Formula	System	Functional	Remark	O 1s binding energy (referenced to the vacuum level of the adsorbate-free surface, calibrated to one measured line) [eV]	ΔBE(O 1s) vs. the substrate peak [eV]	Initial-state component of the O 1s binding energy shift with respect to the substrate line [eV]	Final-state term of ΔEB(O 1s) relative to the substrate peak [eV]
dehydrated a-SiO2 (strained, exposed Si sites, 1.4 free OH nm⁻²)	surface O atom (bonded to Si, and to Si of the adsorbate; level with the adsorbate-free surface's top heavy atom) beside reacted SiPh(OMe)3 (split into C8H11O2Si (on O) and CH3O (on Si)), surface coverage 0.69 nm⁻²	r2SCAN ΔSCF on r2SCAN+rVV10 geometries	its lab check passed, but had no case like this; one small patch, and a learned potential made the glass; the surface is metastable, as it has a lower form; other products may be lower	536.98	-1.19	-1.14	-0.05